First-principles data

Formula & Case & Functional & First product's Hirshfeld charge on ruthenium [e] & r(O–H) for the bond formed in the second product [Å] & MBO of the newly formed O–H bond in product 2 & q(O) (Hirshfeld, second product) [e] \\
\hline
gas-phase abstraction Ru(cod)(CO)3 + OH → Ru(cyclo[CH2CH2CHCHCH2CHCHCH])(CO)3 + H2O & cod: 1,5-cyclooctadiene & ωB97X-D3(BJ) & 0.29 & 0.96 & 1.00 & -0.33 \\